| formula | system | method | remark | bare-substrate work function [eV] |
|---|---|---|---|---|
| bare Ta(110) | ordered monolayer of the carboxylic acid C7H6O2 (R-COOH → RCOO* + ½ H2, R = phenyl), 4.35 molecules per nm², 2 per cell | optB88-vdW on rev-vdW-DF2 geometries | not checked against measurements; noisy by about 0.05 eV | 4.99 |
| adsorbate-free RuO₂(110) | ordered monolayer of the thiol C8H18S (R-SH → RS* + H*, R = octyl, H* on a surface anion), 3.4 molecules/nm², 2 per cell | rev-vdW-DF2 | not checked against measurements; r2SCAN+rVV10's magnetism here may be an artefact | 5.68 |
| bare Au(111) | ordered monolayer of the phosphonic acid C12H11O3P (R-PO(OH)2 → RPO3H* + ½ H2, R = biphenyl-4-yl), 3.43 molecules per nm², 1 per cell | optB88-vdW on rev-vdW-DF2 geometries | not checked against measurements; noisy by about 0.05 eV; without the herringbone reconstruction | 5.47 |
| pristine Pt(111) | ordered monolayer of the phosphonic acid C12H11O3P (R-PO(OH)2 → RPO3H* + ½ H2, R = biphenyl-4-yl), 5 molecules/nm², 2 per cell | rev-vdW-DF2 | not checked against measurements | 5.97 |
| bare Al(111) | ordered monolayer of the thiol C7H8S (R-SH → RS* + ½ H2, R = benzyl), 3.63 molecules per nm², 1 per cell | optB88-vdW on rev-vdW-DF2 geometries | not checked against measurements; noisy by about 0.05 eV | 4.23 |
| bare RuAl(110) | ordered monolayer of the sulfonic acid C10H5F17O3S (R-SO3H → RSO3* + ½ H2, R = 1H,1H,2H,2H-perfluorodecyl), 2.28 molecules per nm², 2 per cell | optB88-vdW on rev-vdW-DF2 geometries | not checked against measurements; r2SCAN+rVV10's magnetism here may be an artefact; noisy by about 0.05 eV | 4.93 |
| pristine Re(0001) | ordered monolayer of the thiol C6H6S (R-SH → RS* + ½ H2, R = phenyl), 4.36 molecules/nm², 2 per cell | optB88-vdW on rev-vdW-DF2 geometries | not checked against measurements; noisy by about 0.05 eV | 5.26 |
| adsorbate-free TiN(100) | ordered monolayer of the carboxylic acid C8H8O2 (R-COOH → RCOO* + ½ H2, R = benzyl), 3.74 molecules/nm², 1 per cell | optB88-vdW on rev-vdW-DF2 geometries | not checked against measurements; noisy by about 0.05 eV | 3.20 |